Relaxed structures from a DFT study of interstitial H near the interface of Al2O3 on cation-terminated In0.5Ga0.5As(001)

They can include metastable forms and reference structures, such as a clean host or a free molecule. Learned potentials proposed many of the starting structures, and made any amorphous part.

A periodic cell (Al58As48Ga28H3In28O98, charge -1), relaxed in HSE06:
263
Lattice="11.849 0 0 0 11.7451 0 0.4268 0.5867 31.418" pbc="T T T"
In 0.473 0.109 0.032
In 6.528 5.585 -0.003
Ga 9.104 3.135 0.07
O 7.819 10.52 0.129
Ga 2.666 3.283 0.235
In 11.434 6.587 0.258
In 6.148 0.038 0.486
Ga 2.921 9.16 0.839
Ga 8.96 9.237 0.815
As 4.404 4.716 1.527
As 7.664 1.803 1.658
As 10.268 4.701 1.661
As 7.53 7.428 1.743
As 1.679 1.644 1.827
As 1.55 7.463 1.824
As 10.545 10.752 1.857
As 4.434 10.606 2.024
In 0.061 3.208 3.113
In 5.944 3.252 3.081
Ga 9.038 0.349 3.212
Ga 3.12 6.077 3.179
Ga 8.897 6.061 3.242
In 6.016 8.938 3.28
In 0.083 9.11 3.301
Ga 3.012 0.332 3.396
As 1.697 4.63 4.629
As 7.643 10.529 4.622
As 4.475 1.788 4.72
As 10.327 1.826 4.711
As 7.533 4.617 4.7
As 4.351 7.58 4.737
As 10.312 7.566 4.676
As 1.683 10.534 4.795
In 6.049 0.236 6.129
In 0.109 6.121 6.114
Ga 8.971 9.07 6.131
In 11.9 0.305 6.164
Ga 3.05 3.214 6.155
Ga 8.938 3.216 6.184
In 5.991 6.127 6.172
Ga 3.038 9.073 6.227
As 7.598 1.721 7.646
As 1.677 1.754 7.63
As 4.398 4.67 7.647
As 10.341 4.682 7.618
As 1.657 7.594 7.647
As 7.59 7.626 7.619
As 10.32 10.545 7.617
As 4.434 10.554 7.639
Ga 3.047 0.279 9.087
Ga 8.971 0.259 9.104
In 6.004 3.204 9.105
In 11.921 3.211 9.106
Ga 3.038 6.137 9.1
Ga 8.978 6.16 9.071
In 6.003 9.078 9.119
In 11.904 9.08 9.094
As 7.61 4.703 10.549
As 1.651 10.562 10.544
As 4.404 1.745 10.57
As 10.341 1.724 10.58
As 1.651 4.708 10.57
As 4.416 7.58 10.575
As 10.336 7.595 10.577
As 7.604 10.543 10.581
In 6.041 0.312 12.036
Ga 3.025 3.237 12
Ga 8.982 3.241 12.011
Ga 8.956 9.049 12.034
Ga 2.999 9.054 11.972
In 11.934 0.265 12.077
In 6.04 6.151 12.077
In 11.933 6.159 12.092
As 4.388 10.52 13.364
As 1.647 1.833 13.489
As 7.615 1.829 13.493
As 4.408 4.667 13.49
As 10.351 4.661 13.546
As 10.314 10.497 13.497
As 7.641 7.598 13.578
As 1.658 7.663 13.556
Ga 3.071 0.292 14.764
Ga 8.982 0.303 14.888
Ga 3.049 6.137 14.942
In 5.982 9.154 14.896
In 5.96 3.213 15.019
In 11.926 3.246 15.102
Ga 9.015 6.087 15.076
In 11.805 9.017 15.075
As 1.6 10.726 16.223
As 4.5 1.492 16.347
As 7.45 10.778 16.304
As 4.503 7.578 16.382
As 10.364 1.612 16.475
As 7.633 4.566 16.531
As 1.757 4.73 16.497
As 10.393 7.453 16.683
Ga 2.908 9.075 17.416
Ga 8.76 9.124 17.491
Ga 3.063 2.929 17.651
In 6.414 6.461 17.819
In 0.406 0.532 18.01
Ga 8.87 2.825 18.011
O 1.528 8.036 18.159
In 6.102 0.413 18.297
In 0.527 6.213 18.345
O 7.385 8.178 18.387
O 1.607 2.153 18.593
O 7.875 1.481 18.911
O 4.328 3.365 18.944
H 9.642 3.73 19.008
O 2.86 10.035 19.088
O 8.773 10.178 19.096
O 3.368 6.043 19.52
O 4.365 0.726 19.586
Al 1.393 9.02 19.599
O 5.769 10.283 19.669
O 0.731 4.637 19.78
Al 4.574 4.858 19.805
O 6.066 5.851 19.796
Al 7.255 9.31 19.763
O 11.554 9.383 19.861
O 11.641 11.815 19.917
Al 1.168 2.97 20.1
Al 10.204 10.671 20.13
Al 4.082 10.817 20.15
O 11.797 6.967 20.459
Al 4.439 2.266 20.589
Al 8.003 1.509 20.753
O 6.312 2.313 20.795
O 11.477 2.533 20.843
O 2.296 8.331 20.947
Al 3.112 6.817 21.017
O 9.57 0.5 21.104
O 2.625 2.932 21.103
O 7.213 8.217 21.19
Al 0.455 5.524 21.266
Al 11.039 8.367 21.332
O 4.745 4.057 21.388
Al 6.222 6.719 21.376
O 9.595 9.53 21.364
O 8.592 3.107 21.5
Al 11.44 0.869 21.628
O 3.218 10.631 21.782
Al 6.733 3.707 21.909
O 7.342 11.981 21.93
Al 10.3 3.294 21.993
O 2.124 5.669 21.992
O 4.572 6.934 21.988
O 4.369 1.165 22.156
O 10.965 4.925 22.271
O 1.281 0.943 22.375
Al 3.087 4.101 22.442
O 6.974 5.46 22.374
O 9.938 7.421 22.457
Al 8.524 8.558 22.489
O 0.38 9.043 22.526
Al 2.192 9.259 22.467
Al 6.006 1.059 22.745
Al 9.012 11.494 22.796
Al 2.903 12.122 22.8
O 10.916 11.408 22.934
O 11.04 2.298 23.256
O 6.443 2.7 23.315
Al 10.328 6.098 23.514
O 1.629 3.76 23.622
O 2.921 8.115 23.63
O 8.602 9.966 23.635
O 4.172 4.778 23.707
Al 1.064 2.066 23.79
Al 3.852 6.583 23.832
O 7.626 7.741 23.839
Al 11.853 10.244 23.792
O 8.911 1.018 24.026
O 1.838 10.346 24.043
H 8.589 3.251 24.131
Al 7.302 6.04 24.081
O 2.843 1.289 24.344
O 9.006 5.44 24.393
O 11.817 6.411 24.435
O 6.303 0.568 24.458
Al 7.519 1.991 24.554
Al 1.222 5.138 24.739
O 5.332 6.873 24.725
Al 10.332 1.706 24.931
Al 2.44 9.002 25.087
Al 8.226 8.992 25.093
O 12.125 1.438 25.23
Al 5.074 4.605 25.224
O 6.81 4.773 25.207
O 11.088 9.62 25.235
O 2.669 5.973 25.261
O 6.405 9.61 25.412
Al 8.587 4.076 25.601
O 9.546 7.684 25.581
Al 11.44 7.822 25.714
O 10.318 3.361 25.816
Al 3.73 1.46 25.878
Al 5.446 8.214 25.885
Al 6.178 11.304 25.887
O 4.63 3.026 25.974
O 7.801 2.492 26.226
O 1.289 8.344 26.214
O 3.767 8.795 26.204
O 1.086 4.333 26.321
O 9.818 0.539 26.363
O 4.638 11.838 26.551
O 8.631 9.757 26.695
Al 10.334 10.538 26.705
Al 0.768 1.069 26.848
O 4.58 5.358 26.885
Al 2.67 5.126 27.017
Al 9.405 6.629 26.988
O 11.177 6.568 27.026
O 2.431 1.5 27.118
Al 11.473 3.687 27.108
O 6.615 7.494 27.066
O 12.153 11.192 27.074
O 8.758 5.018 27.201
O 6.986 12.008 27.326
Al 8.478 1.275 27.407
Al 2.641 8.118 27.581
Al 4.899 3.67 27.727
O 11.628 2.102 27.908
O 1.963 6.476 27.977
Al 7.691 8.836 28.016
Al 5.651 6.329 28.089
O 3.147 3.833 28.213
O 10.87 9.465 28.207
O 6.322 4.608 28.448
Al 12.148 6.224 28.42
O 8.916 7.455 28.417
O 4.212 7.572 28.373
Al 5.436 12.14 28.375
O 4.939 2.117 28.496
O 6.138 9.682 28.507
O 8.948 2.671 28.599
Al 0.395 10.443 28.627
Al 3.111 1.975 28.746
Al 8.077 4.208 28.662
O 11.793 4.521 28.699
O 1.991 9.538 28.687
O 9.222 12.06 28.889
O 3.736 11.91 29.138
Al 10.52 1.479 29.209
Al 5.228 8.539 29.432
Al 10.033 8.462 29.429
O 8.497 9.482 29.512
O 6.185 7.067 29.748
O 11.487 7.193 29.666
Al 3.061 10.477 29.75
O 11.759 11.8 29.717
Al 8.032 11.122 29.768
O 1.773 2.15 29.935
O 6.496 12.033 29.881
Al 0.666 3.538 30.015
O 8.335 4.737 30.416
O 10.925 2.697 30.59
O 4.194 9.361 30.576
H 4.174 3.25 30.71
O 1.505 4.64 31.088
O 10.457 8.761 31.178
O 2.168 10.787 31.235

A periodic cell (Al58As48Ga28H3In28O98, net moment 1 μB), relaxed in HSE06:
263
Lattice="11.849 0 0 0 11.7451 0 0.4268 0.5867 31.418" pbc="T T T"
In 0.474 0.108 0.018
Ga 9.107 3.125 0.06
O 7.798 10.5 0.119
Ga 2.655 3.276 0.22
In 11.446 6.575 0.25
In 6.148 0.036 0.477
Ga 2.926 9.16 0.834
Ga 8.956 9.229 0.792
As 4.403 4.71 1.52
As 7.667 1.795 1.656
As 10.271 4.696 1.656
As 7.533 7.417 1.735
As 1.681 1.636 1.823
As 1.556 7.458 1.82
As 10.538 10.747 1.842
As 4.438 10.606 2.025
In 0.062 3.203 3.101
In 5.946 3.247 3.07
Ga 9.039 0.342 3.206
Ga 3.126 6.071 3.172
Ga 8.902 6.055 3.235
In 6.022 8.931 3.266
In 0.082 9.107 3.284
Ga 3.014 0.327 3.394
As 1.697 4.625 4.62
As 7.642 10.523 4.617
As 4.474 1.79 4.714
As 10.328 1.825 4.703
As 7.535 4.612 4.692
As 4.354 7.581 4.73
As 10.312 7.568 4.668
As 1.681 10.527 4.787
In 6.051 0.234 6.122
In 0.112 6.119 6.104
Ga 8.973 9.068 6.131
In 11.901 0.303 6.156
Ga 3.051 3.214 6.156
Ga 8.941 3.215 6.183
In 5.994 6.125 6.164
Ga 3.041 9.069 6.226
As 7.597 1.719 7.639
As 1.675 1.751 7.624
As 4.397 4.675 7.641
As 10.341 4.688 7.611
As 1.655 7.591 7.641
As 7.589 7.623 7.613
As 10.319 10.55 7.612
As 4.432 10.558 7.632
Ga 3.046 0.28 9.094
Ga 8.972 0.261 9.111
In 6.005 3.206 9.103
In 11.924 3.213 9.103
Ga 3.038 6.138 9.108
Ga 8.978 6.161 9.078
In 6.004 9.079 9.117
In 11.904 9.08 9.092
As 7.605 4.706 10.546
As 1.646 10.564 10.541
As 10.34 1.736 10.575
As 4.401 1.754 10.566
As 1.647 4.71 10.568
As 4.412 7.59 10.571
As 10.334 7.603 10.574
As 7.6 10.546 10.576
In 6.039 0.318 12.041
Ga 3.024 3.242 12.013
Ga 8.981 3.247 12.021
Ga 2.994 9.057 11.983
Ga 8.954 9.055 12.045
In 11.931 0.272 12.082
In 6.039 6.158 12.081
In 11.932 6.164 12.099
As 4.382 10.53 13.36
As 1.64 1.841 13.49
As 7.61 1.835 13.491
As 4.405 4.679 13.49
As 10.344 4.672 13.546
As 10.312 10.508 13.497
As 7.638 7.605 13.576
As 1.653 7.668 13.557
Ga 3.068 0.298 14.777
Ga 8.978 0.312 14.9
In 5.977 9.164 14.902
In 5.961 3.224 15.028
Ga 3.047 6.145 14.958
In 11.92 3.254 15.112
Ga 9.014 6.099 15.093
In 11.801 9.025 15.086
As 1.595 10.734 16.225
As 4.503 1.5 16.343
As 7.439 10.789 16.303
As 4.502 7.588 16.385
As 10.361 1.62 16.478
As 7.632 4.575 16.535
As 1.752 4.734 16.499
As 10.393 7.465 16.687
Ga 2.907 9.083 17.423
Ga 8.756 9.136 17.5
Ga 3.063 2.93 17.662
In 6.413 6.47 17.83
In 0.404 0.534 18.022
Ga 8.869 2.828 18.025
O 1.525 8.046 18.156
In 6.102 0.419 18.323
In 0.55 6.214 18.372
O 7.382 8.189 18.39
O 1.604 2.157 18.593
O 7.879 1.48 18.912
O 4.33 3.37 18.941
H 9.64 3.745 19.011
O 2.859 10.043 19.088
O 8.77 10.19 19.095
O 3.358 6.043 19.518
O 4.358 0.732 19.581
Al 1.39 9.028 19.603
O 5.772 10.296 19.668
O 0.734 4.634 19.789
Al 4.569 4.861 19.808
O 6.059 5.857 19.796
Al 7.257 9.318 19.774
O 11.55 9.384 19.859
O 11.64 11.817 19.921
Al 1.167 2.967 20.108
Al 10.202 10.675 20.136
Al 4.079 10.823 20.155
O 11.8 6.965 20.458
Al 4.438 2.268 20.596
Al 8.003 1.508 20.761
O 6.311 2.312 20.788
O 11.472 2.534 20.841
O 2.296 8.332 20.944
Al 3.109 6.818 21.019
O 9.568 0.499 21.107
O 2.628 2.93 21.104
O 7.208 8.219 21.192
Al 0.454 5.523 21.276
Al 11.036 8.367 21.332
O 4.744 4.056 21.388
Al 6.221 6.72 21.382
O 9.588 9.525 21.358
O 8.59 3.107 21.498
Al 11.436 0.875 21.642
O 3.216 10.629 21.779
Al 6.733 3.705 21.909
O 7.339 11.976 21.93
Al 10.297 3.296 21.995
O 2.124 5.669 21.995
O 4.57 6.932 21.987
O 4.369 1.156 22.154
O 10.962 4.925 22.275
O 1.282 0.943 22.376
Al 3.085 4.1 22.446
O 6.973 5.458 22.373
O 9.938 7.42 22.455
Al 8.522 8.555 22.492
O 0.38 9.042 22.522
Al 2.192 9.256 22.467
Al 6.004 1.051 22.751
Al 9.01 11.491 22.8
Al 2.9 12.116 22.805
O 10.913 11.403 22.933
O 11.038 2.289 23.25
O 6.442 2.694 23.312
Al 10.327 6.101 23.519
O 1.627 3.76 23.621
O 2.921 8.114 23.629
O 8.602 9.962 23.636
O 4.172 4.777 23.707
Al 1.067 2.065 23.793
Al 3.851 6.581 23.835
O 7.625 7.737 23.841
Al 11.854 10.242 23.792
O 8.908 1.016 24.028
O 1.841 10.348 24.039
H 8.586 3.248 24.131
Al 7.301 6.036 24.081
O 2.844 1.29 24.345
O 9.006 5.437 24.394
O 11.819 6.413 24.433
O 6.3 0.566 24.462
Al 7.516 1.99 24.555
Al 1.221 5.138 24.739
O 5.333 6.868 24.725
Al 10.331 1.701 24.931
Al 2.444 9.003 25.087
Al 8.228 8.988 25.095
O 12.125 1.438 25.23
Al 5.074 4.607 25.225
O 6.81 4.769 25.208
O 11.091 9.618 25.233
O 2.67 5.97 25.261
O 6.407 9.608 25.416
Al 8.587 4.072 25.6
O 9.55 7.68 25.577
Al 11.445 7.822 25.714
O 10.318 3.355 25.813
Al 3.729 1.462 25.879
Al 5.449 8.211 25.884
Al 6.176 11.301 25.89
O 4.628 3.029 25.976
O 7.8 2.488 26.228
O 1.294 8.345 26.214
O 3.772 8.795 26.202
O 1.085 4.333 26.322
O 9.819 0.535 26.364
O 4.638 11.841 26.556
O 8.636 9.75 26.698
Al 10.338 10.533 26.704
Al 0.767 1.068 26.848
O 4.581 5.36 26.888
Al 2.671 5.126 27.016
Al 9.411 6.622 26.983
O 11.183 6.565 27.021
O 2.429 1.502 27.118
Al 11.471 3.684 27.105
O 6.618 7.495 27.069
O 12.155 11.191 27.071
O 8.762 5.013 27.199
O 6.983 12.004 27.329
Al 8.476 1.269 27.407
Al 2.647 8.119 27.58
Al 4.899 3.675 27.728
O 11.629 2.101 27.911
O 1.971 6.476 27.978
Al 7.706 8.824 28.02
Al 5.653 6.33 28.089
O 3.145 3.835 28.216
O 10.879 9.456 28.202
O 6.325 4.608 28.449
Al 12.155 6.22 28.412
O 8.926 7.443 28.417
O 4.22 7.581 28.374
Al 5.432 12.152 28.373
O 4.937 2.124 28.5
O 6.17 9.682 28.536
O 8.952 2.665 28.6
Al 0.4 10.438 28.621
Al 3.109 1.979 28.744
Al 8.079 4.202 28.656
O 11.791 4.52 28.697
O 1.996 9.538 28.687
O 9.213 12.051 28.89
O 3.734 11.915 29.14
Al 10.511 1.472 29.203
Al 5.238 8.539 29.438
Al 10.048 8.452 29.425
O 8.518 9.47 29.516
O 11.498 7.187 29.663
Al 3.064 10.477 29.748
Al 8.011 11.104 29.749
O 11.758 11.795 29.712
O 6.186 7.061 29.752
O 1.777 2.154 29.942
O 6.489 12.042 29.878
Al 0.66 3.536 30.008
O 8.336 4.728 30.415
O 10.925 2.689 30.59
O 4.2 9.365 30.579
H 4.179 3.258 30.707
O 1.492 4.637 31.093
O 10.469 8.749 31.18
O 2.171 10.787 31.236
In 6.96 6.159 31.406

A periodic cell (Al58As48Ga28H2In28O98), relaxed in r2SCAN:
262
Lattice="11.849 0 0 0 11.7451 0 0.4268 0.5867 31.418" pbc="T T T"
In 0.457 0.043 0.063
Ga 9.136 3.091 0.127
O 7.894 10.516 0.093
Ga 2.681 3.22 0.274
In 11.395 6.623 0.328
In 6.154 11.722 0.437
Ga 2.952 9.105 0.817
Ga 8.986 9.243 0.878
As 4.402 4.684 1.518
As 7.657 1.754 1.64
As 10.282 4.674 1.687
As 7.548 7.41 1.734
As 1.679 1.595 1.85
As 1.579 7.432 1.823
As 10.565 10.736 1.907
As 4.444 10.567 1.992
In 0.081 3.182 3.142
In 5.95 3.219 3.08
Ga 9.036 0.333 3.235
Ga 3.134 6.045 3.193
Ga 8.896 6.031 3.256
In 6.026 8.916 3.285
In 0.121 9.078 3.331
Ga 3.029 0.293 3.399
As 1.719 4.608 4.641
As 7.655 10.507 4.626
As 4.483 1.756 4.715
As 10.323 1.812 4.72
As 7.535 4.591 4.7
As 10.318 7.539 4.673
As 4.356 7.561 4.735
As 1.711 10.514 4.81
In 6.062 0.218 6.142
In 0.12 6.102 6.125
Ga 8.986 9.05 6.135
In 11.91 0.29 6.172
Ga 3.068 3.188 6.162
Ga 8.944 3.204 6.195
In 5.999 6.109 6.179
Ga 3.056 9.053 6.242
As 1.692 1.74 7.631
As 7.611 1.709 7.65
As 4.404 4.652 7.647
As 10.344 4.667 7.621
As 1.672 7.579 7.65
As 7.605 7.612 7.615
As 4.443 10.538 7.646
As 10.326 10.528 7.615
Ga 8.984 0.248 9.106
Ga 3.059 0.269 9.091
In 6.017 3.197 9.113
In 11.934 3.2 9.112
Ga 3.05 6.124 9.101
Ga 8.99 6.152 9.074
In 6.019 9.066 9.126
In 11.918 9.07 9.1
As 7.626 4.701 10.55
As 1.666 10.558 10.544
As 4.409 1.74 10.568
As 10.348 1.715 10.578
As 1.666 4.703 10.567
As 4.421 7.571 10.572
As 10.342 7.588 10.575
As 7.62 10.539 10.579
In 6.055 0.314 12.034
Ga 3.036 3.236 11.999
Ga 8.997 3.239 12.009
Ga 3.012 9.051 11.969
Ga 8.971 9.05 12.03
In 11.947 0.264 12.082
In 6.052 6.15 12.08
In 11.947 6.156 12.091
As 4.391 10.528 13.356
As 1.66 1.84 13.488
As 7.633 1.832 13.49
As 4.412 4.667 13.487
As 10.369 4.651 13.542
As 1.669 7.668 13.55
As 10.319 10.499 13.497
As 7.657 7.606 13.571
Ga 3.076 0.298 14.758
Ga 9.001 0.316 14.887
Ga 3.05 6.138 14.932
In 6.003 9.179 14.886
In 5.969 3.213 15.014
In 11.948 3.25 15.119
Ga 9.03 6.087 15.051
In 11.821 9.026 15.075
As 1.6 10.75 16.223
As 4.493 1.502 16.344
As 4.502 7.603 16.349
As 7.468 10.807 16.304
As 10.379 1.61 16.492
As 7.665 4.564 16.505
As 1.762 4.76 16.508
As 10.383 7.47 16.671
Ga 2.92 9.099 17.393
Ga 8.783 9.165 17.492
Ga 3.06 2.947 17.639
In 6.449 6.502 17.716
Ga 8.901 2.846 18.01
In 0.414 0.538 18.06
O 1.542 8.064 18.153
In 6.114 0.465 18.292
In 0.472 6.253 18.329
O 7.395 8.214 18.377
O 1.626 2.166 18.612
O 7.907 1.503 18.922
O 4.344 3.399 18.919
H 9.657 3.759 19.007
O 2.864 10.102 19.062
O 8.784 10.216 19.116
O 3.444 6.137 19.414
Al 1.374 9.107 19.549
O 4.386 0.782 19.611
Al 4.606 4.914 19.723
O 6.135 5.855 19.704
Al 7.269 9.363 19.741
O 5.774 10.312 19.666
O 0.712 4.671 19.764
O 11.525 9.392 19.818
O 11.67 11.816 19.995
Al 1.176 3.014 20.102
Al 4.095 10.864 20.13
Al 10.208 10.685 20.164
O 11.727 6.973 20.425
Al 4.455 2.347 20.582
Al 8.016 1.562 20.762
O 6.339 2.424 20.762
O 11.472 2.562 20.826
Al 3.096 6.921 20.879
O 2.26 8.426 20.919
O 9.557 0.507 21.138
O 2.648 3.03 21.095
Al 6.312 6.78 21.21
O 7.289 8.261 21.169
Al 0.422 5.561 21.261
Al 11.026 8.348 21.321
O 4.756 4.199 21.356
O 9.637 9.516 21.4
O 8.615 3.171 21.503
Al 11.438 0.913 21.672
Al 6.786 3.804 21.82
O 4.67 7.237 21.767
O 3.238 10.72 21.779
O 2.124 5.769 21.853
Al 10.33 3.35 21.995
O 7.293 12.081 21.969
O 4.433 1.33 22.171
O 10.979 4.965 22.326
O 7.001 5.551 22.277
O 1.312 0.983 22.351
Al 3.123 4.297 22.385
Al 2.143 9.381 22.434
O 9.945 7.392 22.542
Al 8.562 8.546 22.493
O 0.351 9.065 22.496
Al 2.974 0.505 22.732
Al 6.077 1.258 22.831
Al 8.921 11.635 22.858
O 10.865 11.462 23.061
O 11.114 2.328 23.236
O 6.44 2.947 23.306
Al 4.197 7.078 23.488
O 1.789 3.755 23.646
O 4.117 5.297 23.567
O 2.952 8.283 23.597
O 8.422 10.008 23.585
Al 10.318 6.1 23.714
Al 1.115 2.071 23.792
Al 11.784 10.204 23.8
O 7.577 7.643 23.894
O 8.857 1.224 23.96
Al 7.36 5.87 24.008
O 1.729 10.392 24.05
O 8.915 4.977 24.225
O 2.86 1.271 24.35
O 12.009 6.252 24.437
O 5.942 0.907 24.577
Al 10.351 1.526 24.801
Al 1.37 5.008 24.852
O 4.997 7.207 25.042
Al 7.82 9.094 24.968
Al 6.298 2.813 25.051
O 6.392 4.835 25.093
Al 2.43 9.136 25.087
O 12.153 1.353 25.196
O 11.078 9.424 25.214
Al 4.645 5.417 25.319
O 9.806 7.112 25.288
O 6.212 9.73 25.419
O 2.825 5.624 25.61
Al 11.582 7.632 25.638
Al 8.816 3.961 25.704
O 10.366 3.175 25.804
Al 6.092 11.449 25.842
Al 3.714 1.388 25.887
O 4.756 2.915 26.002
O 7.717 2.651 26.113
O 1.369 8.192 26.126
O 3.599 9.198 26.343
O 9.778 12.114 26.257
O 1.039 4.226 26.428
Al 5.258 8.489 26.434
O 8.646 9.45 26.517
Al 10.324 10.374 26.618
O 4.601 11.817 26.667
Al 0.78 0.962 26.812
Al 9.538 6.581 26.949
O 6.718 7.389 27.01
O 12.148 11.079 27.038
O 2.423 1.463 27.127
O 4.62 5.307 27.139
O 11.289 6.618 27.124
Al 11.459 3.546 27.171
O 8.892 4.968 27.18
Al 8.507 1.231 27.276
Al 2.608 5.022 27.28
O 6.987 12.056 27.253
Al 2.562 8.13 27.551
Al 4.961 3.611 27.768
O 11.625 1.955 27.904
Al 7.719 8.687 27.918
Al 5.844 6.221 28.072
O 4.292 7.652 28.061
O 1.976 6.461 28.164
O 10.778 9.422 28.203
O 6.045 9.511 28.152
O 3.18 3.709 28.305
O 6.472 4.51 28.441
O 8.954 7.363 28.371
Al 5.417 12.095 28.37
O 9.027 2.609 28.456
Al 12.145 6.161 28.55
O 4.981 2.067 28.571
Al 12.168 10.381 28.629
Al 8.198 4.146 28.672
O 1.895 9.464 28.722
Al 3.111 1.889 28.791
O 11.77 4.435 28.751
O 9.206 11.999 28.819
Al 10.527 1.371 29.214
O 3.707 11.861 29.165
Al 5.206 8.498 29.324
Al 9.992 8.397 29.443
O 8.371 9.383 29.442
O 6.124 7.016 29.707
O 11.39 7.116 29.747
Al 3 10.422 29.735
O 11.717 11.711 29.739
Al 8.086 11.056 29.754
O 6.467 11.793 29.832
O 1.741 2.057 29.953
Al 0.65 3.454 30.078
O 8.423 4.688 30.4
O 4.186 9.296 30.482
O 10.905 2.604 30.602
H 4.17 3.149 30.757
O 1.521 4.573 31.098
O 10.435 8.809 31.157
O 2.159 10.718 31.248
In 6.965 6.134 31.413
